Calculations on TlCsP$_{2}$S$_{6}$ (space group Imm2) with GGA-PBEsol yield a ΔE$_{f}$ of -0.52 eV per atom.